Calculated properties

DFT-PBEsol gives a neutral vacant silver site (Va_{Ag}) (6-fold site) in Ag16Ca6N in Im-3m, cubic (periodic cell with 46 atoms) a density of states within about 0.4 eV of the Fermi energy of 0.371 states/eV per atom.
PBEsol+SOC gives a substitutional phosphorus impurity at the oxygen site (P_{O}) (site 1 of 5) in V2BaO6 in C222, orthorhombic (on 1 of 18 sublattice sites) a net magnetic moment of the simulation cell (spin only) of 0.999 μ_B, a highest spin magnetic moment among all atomic sites of 0.344 μ_B and a maximum absolute local orbital moment of 0.001 μ_B.
DFT-HSE06 gives a substitutional gold impurity at the tin site (Au_{Sn}) in SnS2 in Fd-3m, cubic (25% Au doping) a calculated largest energy gap near the Fermi level of 0.573 eV and a calculated gap between the highest occupied and lowest unoccupied levels of 0.000 eV. As measured, undoped SnS2 (hexagonal, P-3m1) has a band gap of 2.3 eV.
PET-OMat-S (machine-learned potential) predicts that RhGa8Se7 in P-3m1, trigonal (large pair separation) (remark: doubtful: it includes the strain energy of another functional's geometry) has a pair interaction energy E_int (negative values indicate attraction) of -1.111 eV.
r2SCAN+D4 predicts that AgNCO in P21/m, monoclinic has a calculated minimum direct band gap of 3.481 eV.
DFT-PBEsol predicts that Sn substituting for Fe in SrAcFeO4 in I4mm (1 in 5) has a substitution energy of 0.2 eV.
DFT-PBEsol gives the Ti2CoS4(100) surface in C2/m, monoclinic (5.5 Å thick) a net magnetization of 0.2 μB per atom.
rVV10 predicts that IrBr3 in C2/m, monoclinic has a harmonic mean of the directional hole effective masses of 1.378 mₑ.
DFT-HSE06 gives SrN6 in Fddd a calculated minimum direct band gap of 5.007 eV.
PBEsol+SOC predicts that the Ta2ZrC(100) surface in Cmmm, orthorhombic (7.2 Å thick) has a calculated band gap E_g of 0.0 eV.
SOGGA predicts that a substitutional scandium impurity at the tungsten site (Sc_{W}) in triclinic WCuO4 (on 1 of 4 sublattice sites) (remark: not the ground state; doubtful) has a calculated largest energy gap near the Fermi level of 1.814 eV. When undoped WCuO4 (P-1) is measured, the band gap is 2.3 eV.
DFT-PBEsol predicts that the MoV(110) surface in Fd-3m, cubic (8.6 Å thick) has a workfunction of 4.7 eV.
DFT-HSE06 gives the SnRbCl3(010) surface in Amm2, orthorhombic (19.0 Å thick) (remark: doubtful: the cells may differ in a second way, such as a distortion that only some of them made, so their differences needn't come from the stated change) a VBM depth below vacuum of 5.4 eV.
r2SCAN+SOC gives OsTaSb in F-43m, cubic an electron effective mass m* of 0.32 mₑ.
rev-vdW-DF2 gives HfNAt in Pmmn, orthorhombic a harmonic mean of the directional hole effective masses of 0.271 mₑ.
vdW-DF3-opt2 predicts that Al6Ni in P-1, triclinic has a density of states within about 0.4 eV of the Fermi energy of 0.376 states/eV per atom.
r2SCAN+SOC gives the (001) surface of CuGaOS in P21/c (8.8 Å film) (remark: doubtful: it includes the strain energy of another functional's geometry) a surface energy per unit area of 0.7 J m⁻².
DFT-PBEsol predicts that a substitutional vanadium impurity at the silicon site in fluorite-type NiSi2 (2.5% V doping) has a density of states within about 0.4 eV of the Fermi energy of 0.337 states/eV per atom, a degree of spin polarisation around E_F of 3.59 %, a net magnetic moment of the simulation cell (spin only) of 0.765 μ_B and a highest spin magnetic moment among all atomic sites of 0.543 μ_B.
AM05 gives Bi substituting for Mo in Mo2GaC MAX phase in P63/mmc (1 in 16) a density of states within about 0.4 eV of the Fermi energy of 0.608 states/eV per atom.
MACE-MPA-0+D3(BJ) (machine-learned potential) gives a neutral arsenic-on-aluminum antisite (As_{Al}) (site 2 of 5) in Al5Ga2P5As2 in Cm, monoclinic (28-atom supercell, elemental reference states) an E_form of 2.4 eV.
BEEF-vdW predicts that the Sn2BaTe3(110) surface in Pmc21, orthorhombic (8.2 Å thick) has an electron affinity (EA) of 3.5 eV.
SOGGA predicts that the Ni3Mg(0001) surface in P63/mmc, hexagonal (6.2 Å thick) has a workfunction of 4.4 eV.
DFT-PBEsol gives Al3CuNiPdZr2Hf in Pm, monoclinic a density of states within about 0.4 eV of the Fermi energy of 0.615 states/eV per atom and an E_mix (ref. Zr3PdNiCuAl3 and Hf3PdNiCuAl3, both P-6) of -0.586 meV atom⁻¹.
TPSS gives Ga substituting for Sn (site 2 of 2) in MgGeSn2O6 in R3 (1 in 8) (remark: doubtful: it includes the strain energy of another functional's geometry) a substitution energy of -0.4 eV.
DFT-PBEsol predicts that the Ni8Pt2Fe(100) surface in C2/m, monoclinic (6.2 Å thick) has an average nearest-neighbor distance of 2.415 angstrom, a film thickness measured between the outermost atomic centers of 5.335 angstrom and a minimum interatomic distance of 2.371 angstrom.
vdW-DF2 predicts that neutral oxygen at an interstitial site (O_{i}) in WTiCrN3 in P3m1, trigonal (periodic cell with 24 atoms) (remark: doubtful) has a density of states within about 0.4 eV of the Fermi energy of 0.463 states/eV per atom, a degree of spin polarisation around E_F of 5.47 %, a net magnetic moment of the simulation cell (spin only) of 0.939 μ_B and a highest spin magnetic moment among all atomic sites of 1.770 μ_B.
BEEF-vdW gives a substitutional titanium impurity at the hafnium site (Ti_{Hf}) in IrFeHf2 in Fm-3m, cubic (on 1 of 16 sublattice sites) (remark: doubtful: it includes the strain energy of another functional's geometry) a substitution energy of 0.2 eV.
DFT-HSE06 gives MgCsI3 in P63/mmc, hexagonal a cell length a of 8.354 angstrom, a unit cell dimension c of 7.069 angstrom, a theoretical density of 4.181 g cm⁻³, an average nearest-neighbor distance of 3.171 angstrom and a minimum interatomic distance of 2.919 angstrom.
HSE12s predicts that a 2D slab of TlBeSbCl6 in P3, trigonal (2 ML) (remark: doubtful) has a harmonic mean of the directional hole effective masses of 3.227 mₑ.
mBEEF gives a neutral Hf vacancy (12-fold site) in Hf4RhAu in P4/mmm (24-atom cell) a density of states within about 0.4 eV of the Fermi energy of 0.797 states/eV per atom.
DFT-HSE06 predicts that the Cu4PdY5(101) surface in P4/mmm, tetragonal (10.1 Å thick) (remark: doubtful: it includes the strain energy of another functional's geometry) has a surface energy per unit area of 1.3 J m⁻².
r2SCAN+D3(BJ) predicts that Zr2Pd2Cu2GaAl in P-4m2 has a density of states within about 0.4 eV of the Fermi energy of 0.382 states/eV per atom.